Computed values

Gd-doped wurtzite Al₀.₈₃Sc₀.₁₇N with Gd on 8.33% of cation sites, fully relaxed Al₃₆Sc₈Gd₄N₄₈ supercell, one special quasi-random structure
functional: HSE06 on r2SCAN+rVV10 geometries
remark: this method missed its lab check; 4f levels left out
calculated VBM–CBM gap (counting any defect levels): 4.5 eV

(0001)-oriented wurtzite Al₀.₆₇Sc₀.₃₃N between short-circuited silicon-terminated CoSi₂(111) electrodes, 8 cation planes thick, ordered alloy with zigzag chains of the rarer cation, fluorite-type CoSi2 strained to fit the film, abrupt single-domain model
functional: LDA on r2SCAN+rVV10 geometries
remark: the same calculation in r2SCAN+rVV10 missed its lab check; an electrode reconstructed; includes any change in the interface's bonding
Φn(P away from electrode) − Φn(P toward electrode): -0.11 eV

orthorhombic Ni₂Si (Pnma), randomly distributed Ni vacancies, 3.1 defects per 100 lattice sites, i.e. 5% of the Ni sublattice
functional: LDA on PBEsol geometries
Fermi-level DOS per atom: 0.46 states/(eV atom)

otherwise clean GaAs(001)-β2(2×4) surface, reaction PH2* → PH* + H* (decomposition of an adsorbed fragment; the group's H moves to a surface As atom that is three or more bonds from its site, and its P atom bonds to a surface Ga atom that is two bonds from its site) at a threefold atom at the trench's edge and the dimer atom that it bears (Ga-PH2 and As-H), 2.55 nm² slab cell
functional: transition-state theory on rev-vdW-DF2//r2SCAN+rVV10
remark: r2SCAN+rVV10 missed its lab check on barriers
log10 of the rate coefficient for crossing the barrier, in s⁻¹, at 400 °C: 4.7
log10 of the rate coefficient for crossing the barrier, in s⁻¹, at 550 °C: 5.9
log10 of the rate coefficient for crossing the barrier, in s⁻¹, at 700 °C: 6.8

the gas-phase ion-pair formation e⁻ + Hf(MeCp)Me → Hf(MeCp)⁺ + CH3⁻ + e⁻
functional: B2GP-PLYP-D3(BJ)//ωB97X-D3(BJ)
remark: not checked against measurements; a ground state's spin is unsure
0 K thermochemical limit for the reaction: 8.96 eV

SiCl4 adsorbed on Si-terminated C49-TiSi2(021) (axes a < c < b)
functional: optB88-vdW//rev-vdW-DF2
remark: the same calculation in rev-vdW-DF2 missed its lab check
adsorption energy (negative values indicate binding): -0.46 eV
reaction energy to form it from the gases HCl, SiH₄ and H₂: -3.72 eV

star-C4 adsorbed on Al/Ni-terminated NiAl(110), star-C4: three bare carbon atoms around a fourth
functional: optB88-vdW//rev-vdW-DF2
remark: the same calculation in rev-vdW-DF2 missed its lab check
formation energy ΔEf with respect to gaseous CH₄ and H₂: 9.36 eV

electron-impact dissociative attachment of SiF₃I gas forming SiF₃ and I⁻
functional: CCSD(T)//ωB97X-D3(BJ)
remark: not checked against measurements
0 K thermochemical limit for the reaction: 0.42 eV